Simulation summary

Cr8Ir (I4/mmm, #139), +3% uniaxial strain along [001]; rSCAN; calculated band gap: 0.00 eV
TiCuB (P-3m1, #164), +1.5% biaxial strain in the (0001) plane; PBEsol; calculated band gap: 0.00 eV
As4GeS8 (F-43m, #216), at 4.5 GPa; TASK; calculated band gap: 1.41 eV
CuAgZnBr4 (P1, #1), P1 order with 50% unlike pairs; r2SCANh; calculated band gap: 2.47 eV
Sr2SnS3 (Immm); GLLB-SC; calculated band gap: 2.59 eV
In5BNAs5 (Cm, #8); PBEsol; calculated band gap: 0.00 eV
In3AlP3As (Pmm2, #25), on the lattice of Ga3AlP3As; HSE06; calculated band gap: 1.76 eV
SrHOCl (P6_3mc, #186), +0.75% biaxial strain in the (11-20) plane; sX-LDA; calculated band gap: 5.95 eV